HSE gives the complex formed by an O vacancy defect and Mg incorporated on the Ti sublattice in rutile TiO2 (charge -1, spin 1/2, about C1 symmetry, nucleus: Ti with 6 O at 1.97 to 2.05 Å, with the most spin) (remark: hardly checked against measurements for such a metal; much of the isotropic part may be the PAW potential's error; the orbital term is left out, and may be large) a ⁴⁷Ti isotropic hyperfine coupling constant of 31.1 MHz.